{"compound": "Li2MgHgBi2", "space_group": "P-4m2", "method": "PBEsol", "formation energy from the elements [eV/atom]": -0.30}
{"compound": "Nb3Mo5", "space_group": "P-4m2", "method": "PET-OMAD-S (machine-learned potential)", "lowest zone-centre optic mode frequency (negative when imaginary) [1/cm]": 139.2}
{"compound": "BeHgS3Zn", "space_group": "Imm2", "method": "PBEsol", "lowest zone-centre optic mode frequency (negative when imaginary) [1/cm]": 37.98, "mean phonon thermal conductivity κph at a temperature of 300 K [W/(m K)]": 3.888, "average lattice thermal conductivity of the isotopically pure crystal at 300 K [W/(m K)]": 3.989}
{"compound": "chalcopyrite cadmium silicon arsenide", "space_group": "I-42d", "method": "PBEsol", "remark": "without LO-TO splitting", "highest Γ-point phonon frequency [1/cm]": 380}
{"compound": "As8Cd3Zn", "space_group": "P-3m1", "method": "r²SCAN", "average DOS within approximately ±0.4 eV of the Fermi level [states/eV per atom]": 0.360, "maximum zone-centre phonon frequency ω_max of the modelled cell [1/cm]": 197.9, "mixing energy relative to CdAs2 and ZnAs2 in the P-3m1 structure [meV/atom]": 10.34}
{"compound": "Cd2SSe", "space_group": "R3m", "method": "PBEsol", "mean atomic volume [Å³/atom]": 26.4}
{"compound": "Al4Co3Pt", "space_group": "R3", "method": "PBEsol", "mixing energy relative to PtAl and CoAl in the P213 structure [meV/atom]": 14.21, "Poisson's ratio (Hill)": 0.303, "longitudinal sound velocity vl (polycrystalline) [km/s]": 5.950, "transverse wave speed cT in a polycrystalline solid [km/s]": 3.162, "Debye temperature from elastic constants [K]": 453.3}
{"compound": "Ti2AgAl3", "space_group": "Cmmm", "system": "+0.75% biaxial strain in the (010) plane", "method": "r²SCAN", "lowest zone-centre optic mode frequency (negative when imaginary) [1/cm]": 114.1}
{"compound": "TiVGe2Si2", "space_group": "F222", "method": "r²SCAN", "average DOS within approximately ±0.2 eV of the Fermi level [states/eV per atom]": 0.328, "direction-averaged Drude plasma frequency [eV]": 3.851, "orientation-averaged ρλ product [10⁻¹⁶ Ω m²]": 19.83}
{"compound": "Au7Ni", "space_group": "Fm-3m", "method": "PBEsol", "remark": "without LO-TO splitting", "highest Γ-point phonon frequency [1/cm]": 175}
{"compound": "CN2Ta6", "space_group": "P312", "method": "LDA", "mean atomic volume [Å³/atom]": 13.0}
{"compound": "Br3ClF4Rb2Sc2", "space_group": "I4mm", "system": "(001) in-plane biaxial strain of -4.5%", "method": "DD-RSH-CAM", "computed band gap [eV]": 7.58}
{"compound": "Ba3Cd2MgO6", "space_group": "C2", "method": "MACE-MPA-0+D3(BJ) (machine-learned potential)", "isotropic shear modulus μ (Hill approximation) [GPa]": 22.79, "aggregate Young's modulus Y (VRH) [GPa]": 61.78, "maximum zone-centre phonon frequency ω_max of the modelled cell [1/cm]": 572.1, "mixing energy relative to BaMgO2 and BaCdO2 in the P3121 structure [meV/atom]": -0.030, "Poisson's ratio (Hill)": 0.355, "longitudinal sound velocity vl (polycrystalline) [km/s]": 4.284}
{"compound": "chalcopyrite copper gallium diselenide", "space_group": "I-42d", "system": "uniaxial strain ε = -1.6% along [100]", "method": "r2SCAN+D3(BJ)-ATM", "computed smallest valence-to-conduction band gap at the same k-point [eV]": 0.645, "experiment": "unstrained CuGaSe2 (I-42d): band gap 1.68 eV (bulk)"}
{"compound": "TaW5", "space_group": "Cmmm", "method": "HISS", "mean atomic volume [Å³/atom]": 16.0}
{"compound": "rock-salt InN", "space_group": "Fm-3m", "method": "r²SCAN", "ρ [g/cm^3]": 8.482, "mean In–neighbor distance (6 nearest neighbors) [Å]": 2.328, "experiment": "InN (wurtzite, P63mc): density 6.88 g/cm³ (300 K)"}